DFT results

With r2SCAN molecular dynamics, we obtain for one impact of a neutral 50 eV Ar atom on clean Ru(0001) (incident along the normal, on a line that passes 1.49 Å from Ru at the top and 1.54 Å from Ru at the top, slab at 0 K, depths below the host's highest atom, negative above it) (remark: one trajectory, not a mean) a depth of the incident particle at 0.8 fs of -3.82 Å, a depth of the incident particle at 5 fs of -3.17 Å, a depth of the incident particle at 9.2 fs of -2.52 Å, a depth of the incident particle at 13.4 fs of -1.87 Å, a depth of the incident particle at 17.8 fs of -1.22 Å and a depth of the incident particle at 22.7 fs of -0.59 Å.
With DFT-HSE06, we obtain for sulfur incorporated on the oxygen sublattice complexed with magnesium incorporated on the hafnium sublattice in baddeleyite-type HfO2 (charge +1, spin 1/2, on the O site with 3 Hf at a mean 2.08 Å, about C1 symmetry, nucleus: S with 1 O at 1.61 Å, 1 Mg at 2.43 Å and 2 Hf at 2.70 to 2.95 Å, part of the defect and with the most spin) (remark: this charge is never the stable one; the isotropic part lacks core polarization) a smallest-magnitude principal value of the ³³S hyperfine tensor of 22.2 MHz, a sulfur-33 hyperfine interaction principal value of second-largest magnitude of 26.0 MHz and a largest-magnitude principal value of the ³³S hyperfine tensor of 226 MHz.